Simulation summary

With ωB97X-D3(BJ), we obtain for gaseous TiF4(OMe2)⁻ (doublet, anion of: (dimethyl ether)tetrafluorotitanium) a maximum F–Ti–O valence angle of 174 deg.
Calculations on the reaction SiH4(g) + H* → SiH3* + H2(g) (exchange with a surface group; the molecule's H atom bonds to the surface group's H atom, and the rest of the molecule stays on the surface) at a surface P atom on InP(001)-2×2:H (a single H on every dimer, surface cell of 1.39 nm²) with transition-state theory on RPBE//r2SCAN+rVV10 (remark: not checked against measurements) yield a base-10 logarithm of the per-site rate (s⁻¹, per free site) of barrier crossing from the gas at 1 Torr and 400 °C of -9.9, a base-10 logarithm of the per-site rate (s⁻¹, per free site) of barrier crossing from the gas at 1 Torr and 550 °C of -7.5 and a base-10 logarithm of the per-site rate (s⁻¹, per free site) of barrier crossing from the gas at 1 Torr and 700 °C of -5.8.
Calculations on a Ga atom (neighbours O at 1.80, 1.85 and 1.90 Å; H at 1.60 Å; nearest metal In at 2.95 Å; 1.6 Å from the defect) at an O vacancy holding one H (charge -1; as H on metal; the missing O was bonded to 2 In and 1 Ga; nearest metals Ga at 2.1 Å, Ga at 2.3 Å, In at 2.6 Å, In at 2.8 Å and In at 3.5 Å) in am-InGaZnO4 with LAK on r2SCAN geometries (remark: such values missed their lab check; a learned potential made the glass; it may ionize in a larger cell; metals trap two of the electrons, and in HSE06 such forms are almost never as stable as charge +1) yield a ⁷¹Ga NMR quadrupolar coupling parameter C_Q of 21.8 MHz and an EFG asymmetry parameter η of 0.82.
Calculations on the Mo_{Si} defect in 4H-SiC (substitutional 2a site bonded to 4 C, mean bond length at the site 1.88 Å, atoms exchanged with the pure elemental phases) with rev-vdW-DF2 with HSE06 band edges (remark: not checked against measurements) yield a defect formation enthalpy with the Fermi energy at midgap of 4.16 eV and a favoured charge state with the Fermi energy at the middle of the band gap of 0.00 e.